Within transition-state theory on r²SCAN+rVV10 (no better than guessing on published processes), the initial uptake of MoCl5 after the inhibitor butanal (100 Pa; a full layer wherever it stays) on bare Mo(110) versus amorphous TiO2 with 4.1 OH per nm² (precursor at 10 Pa) (remark: this method missed its lab check on sticking probabilities; first steps on ideal surfaces, not a film's selectivity; one patch of a glass that a learned potential made; the limits are for a further step that takes 1 s or no time; this approach missed its lab check on selectivity; uptake on Mo(110) is rough; uptake on TiO2 is rough) is found to have a lower limit of log10 r_uptake(Mo(110)) − log10 r_uptake(TiO2) at 400 °C of -2.6, a lower limit of log10 r_uptake(Mo(110)) − log10 r_uptake(TiO2) at 550 °C of -5.0, an upper estimate of log10 of the uptake rate on Mo(110) relative to TiO2 at 400 °C of -1.4 and an upper estimate of log10 of the uptake rate on Mo(110) relative to TiO2 at 550 °C of -1.6.